Simulation summary

orthorhombic Ag1 Se1 Y2 [Cmcm], (1 1 0) face, 7.8 Å thick film by r²SCAN → mean NN distance 2.837 angstrom, distance between the top and bottom atomic planes of the slab 6.833 angstrom, separation of the closest pair of atoms 2.787 angstrom
trigonal Ag2 I6 Te1 [P-31m], sheet, 1 monolayer by HSE06+D3 → mean NN distance 2.968 angstrom, z_max − z_min of the atomic positions 3.454 angstrom, lattice parameter a 7.443 angstrom
Hf3 Pd1 Ru2, (101) film, thickness ≈ 12 Å, indexed as {310} in the underlying cubic cell, Os substituted for the outermost Ru by GGA-PBEsol → mean NN distance 2.690 angstrom, z_max − z_min of the atomic positions 10.70 angstrom, distance from a substituted site to the nearest host atom in the film 2.567 angstrom
tetragonal Ga2 Ni2 Sr1 [I4/mmm], (1 0 0) face, 12.4 Å thick film by r²SCAN → mean NN distance 2.486 angstrom, distance between the top and bottom atomic planes of the slab 10.68 angstrom, separation of the closest pair of atoms 2.276 angstrom
rhombohedral Ga2 In3 P1 Sb4 [R3m], (11-20) face, 4.4 Å thick film by r²SCAN → mean NN distance 2.599 angstrom, distance between the top and bottom atomic planes of the slab 3.162 angstrom, separation of the closest pair of atoms 2.298 angstrom
Y4HfRh5 [P4/mmm], (110) surface, 9.4 Å film by r²SCAN → mean NN distance 2.791 angstrom, distance between the top and bottom atomic planes of the slab 7.464 angstrom, separation of the closest pair of atoms 2.615 angstrom
orthorhombic Mn1 O8 Sb2 V1 [Cmmm], (0 1 0) face, 9.8 Å thick film by r²SCAN → mean NN distance 1.956 angstrom, distance between the top and bottom atomic planes of the slab 9.114 angstrom, separation of the closest pair of atoms 1.871 angstrom
monoclinic Ba2 O5 Y2 [C2/m], (0 1 0) face, 8.5 Å thick film by HSE → mean NN distance 2.287 angstrom, distance between the top and bottom atomic planes of the slab 6.680 angstrom, separation of the closest pair of atoms 2.144 angstrom